Computed values

GGA-PBEsol gives Al6Ni5Ru(010) [Cmmm, orthorhombic] (12.3 Å film) a WF of 4.9 eV.

GGA-PBEsol gives the (110) surface of TaWMo2 [P4/mmm] (4.5 Å film) a WF of 4.6 eV.

GGA-PBEsol predicts that V4GeSiN2(11-20) [P-6m2, hexagonal] (4.4 Å film) has a WF of 4.0 eV.

LDA predicts that a 2D slab of TiHfSe2Te2 [Cm, monoclinic] (1 layer) has a WF of 5.3 eV.

GGA-PBEsol predicts that Au4PtY5(101) [P4/mmm, tetragonal] (10.4 Å film) has a WF of 3.6 eV.

r2SCAN+SOC predicts that Zr3ScY2N6(010) [C2/m, monoclinic] (4.9 Å film) has a WF of 2.6 eV.

HSE gives ZnRuLa(10-10) [P-62m, hexagonal] (18.0 Å film) a WF of 2.9 eV.

GGA-PBEsol gives NbTa3C2N2(11-20) [P-6m2, hexagonal] (6.0 Å film) a WF of 4.3 eV.

r²SCAN predicts that Pt4Mo(100) [I4/m, tetragonal] (6.2 Å film) has a WF of 5.3 eV.

r2SCAN+rVV10 gives Zr6CO2(10-10) [P-31m, trigonal] (4.9 Å film) a WF of 3.2 eV.

r²SCAN gives AgZrHfMg(110) [P4mm, tetragonal] (6.7 Å film) a WF of 3.7 eV.

HSE gives the (101) surface of Nb5Mo4Ru [P4/mmm] (12.5 Å film) a WF of 3.5 eV.

HSEsol gives IrHfGe(100) [Pnma, orthorhombic] (9.7 Å film) a WF of 3.2 eV.

HSE gives AlGa2Ni2(11-20) [P-3m1, trigonal] (8.0 Å film) a WF of 4.8 eV.

GGA-PBEsol gives HfMgSb(001) [P4/nmm, tetragonal] (14.7 Å film) a WF of 3.8 eV.

LDA predicts that CuPd2V(110) [P4/mmm, tetragonal] (3.8 Å film) has a WF of 4.7 eV.